{"compound": "Al₂Se₄Te", "space_group": "I4/m", "method": "PBEsol+D3(BJ)", "formation energy [eV/atom]": -0.56}
{"compound": "TiPdSi", "space_group": "P-62m", "method": "HSE06", "calculated band gap [eV]": 0.00}
{"compound": "AlTa₂Zn", "space_group": "I4/mmm", "method": "HSE06", "formation energy [eV/atom]": -0.14}
{"compound": "L12 ZrPt3", "space_group": "Pm-3m", "system": "+0.75% biaxial strain in the (001) plane", "method": "r2SCAN", "density [g/cm³]": 17.14, "mean distance to the nearest neighbour [Å]": 2.844, "shortest distance from Pt to its first shell of neighbours [Å]": 2.844, "longest distance from Pt to its first shell of neighbours [Å]": 2.865, "strain normal to the (001) plane [%]": -0.752}
{"compound": "CaF₄Hg", "space_group": "P4/nmm", "system": "2/2 SL", "method": "LDA", "formation energy [eV/atom]": -2.91}
{"compound": "B₄NP₂Sb", "space_group": "P-4m2", "method": "MS0", "formation energy [eV/atom]": 0.03}
{"compound": "MoNbTaW", "space_group": "P4mm", "method": "SevenNet-0 (machine-learned potential)", "remark": "without LO-TO splitting", "highest zone-center phonon frequency [cm-1]": 199}
{"compound": "BaS₄SnSr", "space_group": "Ama2", "method": "HISS", "volume [Å³/atom]": 28.8}
{"compound": "HfMg₂N₄Ti", "space_group": "P2/m", "system": "uniaxial ε_[001] = +1.5%, ε_⊥ = 0", "method": "HSE06", "calculated smallest direct gap [eV]": 1.651, "energy relative to the unstrained cell [meV/atom]": 3.357, "uniaxial stress, positive in tension [GPa]": 7.251}
{"compound": "Cd₃Hg₄Se₂Te₅", "space_group": "R3m", "method": "Stillinger-Weber (force field)", "bulk modulus [GPa]": 45}
{"compound": "AlCuNi", "space_group": "Imm2", "system": "with the lattice vectors of PtCuAl", "method": "r2SCAN", "density of states within about 0.2 eV of the Fermi level [states/eV per atom]": 0.468, "mean Fermi velocity [10⁵ m/s]": 6.356, "Drude plasma energy (mean over directions) [eV]": 6.532, "resistivity times mean free path, ρλ (mean over directions) [10⁻¹⁶ Ω m²]": 8.732}
{"compound": "Cs₄CuO₂RbTe", "space_group": "P4/mmm", "system": "with the lattice vectors of Cs₄RbCuO₂Se", "method": "r2SCAN", "mean distance to the nearest neighbour [Å]": 2.647, "mean distance from the Te site to its 12 nearest neighbours [Å]": 3.965}
{"compound": "AlMgNiPt", "space_group": "F-43m", "method": "PET-OMat-S (machine-learned potential)", "shear modulus (Hill average) [GPa]": 32.22, "Young's modulus (Hill average) [GPa]": 89.75, "elastic constant C11 [GPa]": 147.7, "elastic constant C12 [GPa]": 135.3, "elastic constant C44 [GPa]": 80.25, "Poisson's ratio (Hill average)": 0.393}
{"compound": "CsMgAgS2", "space_group": "Cmme", "method": "HISS+SOC", "remark": "doubtful", "hole mass (harmonic mean over directions) [m_e]": 0.791}
{"compound": "Ga2Se2Te", "space_group": "I41md", "method": "PBEsol", "lowest optical phonon at the zone centre (negative if imaginary) [cm⁻¹]": 38.72, "mean electronic relative permittivity": 7.344, "long-wavelength refractive index (mean over directions)": 2.710, "birefringence (extraordinary less ordinary index)": -0.121}
{"compound": "CdMg₂Te₄Zn", "space_group": "Pmm2", "method": "r2SCAN", "mean electron effective mass [m_e]": 0.16}